crystal & space group & case & theory & remark & magnetic moment per atom [μ_B/atom] \\
\hline
(11-20) intermetallic PdNi7 surface & R-3m, No. 166 & 5.0 Å thick & r2SCAN meta-GGA & - & 0.77 \\
(110) intermetallic Ni3Fe surface & P4/mmm, No. 123 & 7.0 Å thick & HSE12s & - & 1.55 \\
(100) BaVAs2O8 surface & C2/m, No. 12 & 12.3 Å thick & vdW-DF2 & - & 0.03 \\
intermetallic OsAl & - & (110)-oriented film, around 11 angstroms thick, outermost osmium swapped out for iron & PBEsol+SOC & - & 0.46 \\
TiPt5 & - & (100) film, about 10 Å thick, with Co for the outermost Pt & r2SCAN meta-GGA & doubtful & 0.61 \\
HfNbVMoO6 & R3, No. 146 & - & SCAN+rVV10 & doubtful & 0.31 \\
(110) intermetallic FeRhPd surface & P4/nmm, No. 129 & 7.6 Å thick & r2SCAN meta-GGA & - & 1.47 \\
CrCo2 & Cmcm & (010) surface, 6.4 Å film & optB86b-vdW+SOC & - & 0.42 \\
NdCo2As2 & I4/mmm & - & r2SCAN meta-GGA & - & 1.01 \\
(110) intermetallic IrRhCoAl3 surface & P4mm, No. 99 & 6.2 Å thick & DFT-LDA & doubtful & 0.00 \\
CrTiZrN3 & I4mm & - & BEEF-vdW & - & 0.39 \\
Hf2VSnS8 & P2/m & sheet, 2 layers & vdW-DF-C09 & - & 0.08 \\